Simulation summary

When orthorhombic AgBr2Cl3Li4 [No. 71] is calculated with DFT-r2SCAN (remark: doubtful), the hole mass (harmonic mean over directions) is 1.431 m_e.
When monoclinic GeSi4Sn [No. 8] is calculated with AM05 (remark: doubtful: the gap is so narrow that the bands may be inverted), the hole mass (harmonic mean over directions) is 0.161 m_e.
We ran LAK on a 2D sheet of monoclinic S4Se2W3 [No. 8] (number of layers: 1) and found that its hole mass (harmonic mean over directions) is 0.439 m_e.
We ran DFT-PBE on cubic ordered K0.25Rb0.75H [No. 221] and found that its hole mass (harmonic mean over directions) is 0.890 m_e, its shear modulus (Hill average) is 9.58 GPa, its Young's modulus (Hill average) is 23.08 GPa, its highest zone-centre vibration of the computed cell is 587.3 cm⁻¹, its energy of mixing from RbH and KH in the Fm-3m structure is 6.198 meV/atom and its Poisson's ratio (Hill average) is 0.205.
We ran DFT-r2SCAN on cubic AgCl6CsInK [No. 216] (remark: doubtful) and found that its hole mass (harmonic mean over directions) is 0.690 m_e.
We ran AM05 on rhombohedral scandium orthoaluminate (ScAlO3) [No. 161] and found that its hole mass (harmonic mean over directions) is 1.095 m_e.
When tetragonal BaCaO6PbW [No. 82] is calculated with DFT-PBEsol, the hole mass (harmonic mean over directions) is 1.333 m_e and the highest zone-centre vibration of the computed cell is 806.9 cm⁻¹.
When cubic ordered AlSb0.75As0.25 [No. 215] is calculated with rSCAN, the hole mass (harmonic mean over directions) is 0.203 m_e, the highest zone-centre vibration of the computed cell is 357.4 cm⁻¹ and the energy of mixing from AlAs and AlSb in the F-43m structure is 27.55 meV/atom.
When hexagonal Al4As3B4N4P [No. 187] is calculated with mBJ (remark: doubtful: the gap is so narrow that the bands may be inverted), the hole mass (harmonic mean over directions) is 0.199 m_e.
When a 2D sheet of ordered AlSe0.5S0.5 is calculated with RPBE (remark: doubtful), the hole mass (harmonic mean over directions) is 3.079 m_e.
When monoclinic GeN8Si2Sn3 [No. 6] is calculated with DFT-PBEsol (remark: doubtful), the hole mass (harmonic mean over directions) is 8.702 m_e.
We ran DFT-PBE on tetragonal zirconium oxide (remark: doubtful) and found that its hole mass (harmonic mean over directions) is 1.563 m_e.